ScInGa2O6 [R3], +1.5% biaxial strain in the (0001) plane, other dimensions held
functional: SevenNet-0+D3(BJ) (machine-learned potential)
strain-induced change in total energy: 6.923 meV atom⁻¹
average in-plane normal stress (+ tensile, − compressive): 6.466 GPa

h-boron nitride [P63/mmc], +2% uniaxial strain along [1-100]
functional: rev-vdW-DF2
strain-induced change in total energy: 8.955 meV atom⁻¹
applied uniaxial stress (σ > 0 for tension): 16.17 GPa

Re3N [P-6m2], +3% biaxial strain in the (11-20) plane, other dimensions held
functional: PBEsol
strain-induced change in total energy: 65.09 meV atom⁻¹
average in-plane normal stress (+ tensile, − compressive): 26.82 GPa

zinc blende germanium carbide, +2.4% uniaxial strain along [111]
functional: PET-OMAD-S (machine-learned potential)
strain-induced change in total energy: 8.354 meV atom⁻¹
applied uniaxial stress (σ > 0 for tension): 9.214 GPa

Sn3Pb3Si2 [P3m1], -1% uniaxial strain along [1-100]
functional: HSE06
remark: doubtful: it includes the strain energy of another functional's geometry
strain-induced change in total energy: 1.492 meV atom⁻¹

In2Ga3AlP6 [Cm], +3% uniaxial strain along [010], other dimensions held
functional: GFN1-xTB (tight binding)
strain-induced change in total energy: 7.522 meV atom⁻¹
applied uniaxial stress (σ > 0 for tension): 3.361 GPa

Fe2CoNi [P4/mmm], +1% biaxial strain in the (100) plane, other dimensions held
functional: PET-OMat-S (machine-learned potential)
strain-induced change in total energy: 2.417 meV atom⁻¹
average in-plane normal stress (+ tensile, − compressive): 3.369 GPa

NiCu [I41/amd], +2.25% biaxial strain in the (001) plane, other dimensions held
functional: EAM (force field)
strain-induced change in total energy: 11.36 meV atom⁻¹
average in-plane normal stress (+ tensile, − compressive): 6.536 GPa

ordered Si2.5Ge0.5N4 [Cc], -2.4% uniaxial strain along [100], other dimensions held
functional: r²SCAN
remark: doubtful
strain-induced change in total energy: 8.323 meV atom⁻¹

Ge4SnC3 [P3m1], +1% biaxial strain in the (0001) plane
functional: PET-OMat-S (machine-learned potential)
strain-induced change in total energy: 1.972 meV atom⁻¹
average in-plane normal stress (+ tensile, − compressive): 1.932 GPa

GaAl2Sb3 [Imm2], +2.25% uniaxial strain along [010]
functional: PBEsol
strain-induced change in total energy: 3.400 meV atom⁻¹
applied uniaxial stress (σ > 0 for tension): 1.670 GPa
hole effective mass (harmonic mean over directions): 0.127 m_e

Tl2TeCl6 [Fm-3m], +1.5% biaxial strain in the (001) plane, other dimensions held
functional: LDA
strain-induced change in total energy: 1.182 meV atom⁻¹
average in-plane normal stress (+ tensile, − compressive): 0.843 GPa

monoclinic CoGe [C2/m], -2.4% biaxial strain in the (001) plane
functional: PET-OMat-S (machine-learned potential)
strain-induced change in total energy: 13.92 meV atom⁻¹
average in-plane normal stress (+ tensile, − compressive): -7.121 GPa

YInGa2O6 [Cm], +2.4% uniaxial strain along [100]
functional: PBE
strain-induced change in total energy: 2.403 meV atom⁻¹
applied uniaxial stress (σ > 0 for tension): 2.660 GPa

MgAg2SiS4 [I-4], +1.5% biaxial strain in the (001) plane
functional: PBEsol
strain-induced change in total energy: 1.615 meV atom⁻¹
average in-plane normal stress (+ tensile, − compressive): 0.805 GPa

ordered Ga0.8In0.2N [R-3m], +1% biaxial strain in the (0001) plane
functional: PET-OMat-S (machine-learned potential)
strain-induced change in total energy: 3.111 meV atom⁻¹
average in-plane normal stress (+ tensile, − compressive): 4.670 GPa